{"compound": "La2RhPtP2", "space_group": "P-6m2", "method": "r²SCAN", "volume-normalized absorption cross section of a small nanosphere in water (400–700 nm) [μm²/μm³]": 17, "volume-normalized absorption cross section of a small nanosphere in water (700–1350 nm) [μm²/μm³]": 7.5}
{"compound": "rhombohedral BaAu9Sb2", "space_group": "R-3m", "method": "r²SCAN", "volume-normalized absorption cross section of a small nanosphere in water (400–700 nm) [μm²/μm³]": 20, "volume-normalized absorption cross section of a small nanosphere in water (700–1350 nm) [μm²/μm³]": 4.6}
{"compound": "tetragonal Ba2CaPt4Sn3", "space_group": "P-4m2", "method": "r²SCAN", "volume-normalized absorption cross section of a small nanosphere in water (400–700 nm) [μm²/μm³]": 24, "volume-normalized absorption cross section of a small nanosphere in water (700–1350 nm) [μm²/μm³]": 7.5}
{"compound": "trigonal Mg3Au2Zn2P4", "space_group": "P-3m1", "method": "r²SCAN", "volume-normalized absorption cross section of a small nanosphere in water (400–700 nm) [μm²/μm³]": 7.2, "volume-normalized absorption cross section of a small nanosphere in water (700–1350 nm) [μm²/μm³]": 3.8}
{"compound": "monoclinic SrMg9Al3", "space_group": "C2/m", "method": "r²SCAN", "volume-normalized absorption cross section of a small nanosphere in water (400–700 nm) [μm²/μm³]": 8.7, "volume-normalized absorption cross section of a small nanosphere in water (700–1350 nm) [μm²/μm³]": 2.2}
{"compound": "cubic Sc2CoCu", "space_group": "Fm-3m", "method": "r²SCAN", "volume-normalized absorption cross section of a small nanosphere in water (400–700 nm) [μm²/μm³]": 21, "volume-normalized absorption cross section of a small nanosphere in water (700–1350 nm) [μm²/μm³]": 7.1}
{"compound": "rhombohedral Ta3C", "space_group": "R-3m", "method": "r²SCAN", "volume-normalized absorption cross section of a small nanosphere in water (400–700 nm) [μm²/μm³]": 13, "volume-normalized absorption cross section of a small nanosphere in water (700–1350 nm) [μm²/μm³]": 5.2}
{"compound": "orthorhombic RuCuGa2", "space_group": "Cmme", "method": "r²SCAN", "volume-normalized absorption cross section of a small nanosphere in water (400–700 nm) [μm²/μm³]": 9.5, "volume-normalized absorption cross section of a small nanosphere in water (700–1350 nm) [μm²/μm³]": 6.0}
{"compound": "tetragonal Ti2NbRu3", "space_group": "P4/mmm", "method": "r²SCAN", "volume-normalized absorption cross section of a small nanosphere in water (400–700 nm) [μm²/μm³]": 6.6, "volume-normalized absorption cross section of a small nanosphere in water (700–1350 nm) [μm²/μm³]": 3.9}
{"compound": "YCuAg2", "space_group": "Cmcm", "method": "r²SCAN", "volume-normalized absorption cross section of a small nanosphere in water (400–700 nm) [μm²/μm³]": 24, "volume-normalized absorption cross section of a small nanosphere in water (700–1350 nm) [μm²/μm³]": 5.1}
{"compound": "rhombohedral Y2NiAl6Si4", "space_group": "R-3m", "method": "r²SCAN", "volume-normalized absorption cross section of a small nanosphere in water (400–700 nm) [μm²/μm³]": 12, "volume-normalized absorption cross section of a small nanosphere in water (700–1350 nm) [μm²/μm³]": 5.3}
{"compound": "Sr3Sn4Bi", "space_group": "I4/mcm", "method": "r²SCAN", "volume-normalized absorption cross section of a small nanosphere in water (400–700 nm) [μm²/μm³]": 16, "volume-normalized absorption cross section of a small nanosphere in water (700–1350 nm) [μm²/μm³]": 4.2}
{"compound": "orthorhombic Rh3Zn2Ge", "space_group": "Cmmm", "method": "r²SCAN", "volume-normalized absorption cross section of a small nanosphere in water (400–700 nm) [μm²/μm³]": 15, "volume-normalized absorption cross section of a small nanosphere in water (700–1350 nm) [μm²/μm³]": 6.4}
{"compound": "tetragonal Sr2PdAu3Zn4", "space_group": "P-4m2", "method": "r²SCAN", "volume-normalized absorption cross section of a small nanosphere in water (400–700 nm) [μm²/μm³]": 25, "volume-normalized absorption cross section of a small nanosphere in water (700–1350 nm) [μm²/μm³]": 4.1}
{"compound": "orthorhombic PdGaSn", "space_group": "Pnma", "method": "r²SCAN", "volume-normalized absorption cross section of a small nanosphere in water (400–700 nm) [μm²/μm³]": 13, "volume-normalized absorption cross section of a small nanosphere in water (700–1350 nm) [μm²/μm³]": 4.2}
{"compound": "orthorhombic Nb4Mo11B20", "space_group": "Immm", "method": "r²SCAN", "volume-normalized absorption cross section of a small nanosphere in water (400–700 nm) [μm²/μm³]": 17, "volume-normalized absorption cross section of a small nanosphere in water (700–1350 nm) [μm²/μm³]": 3.0}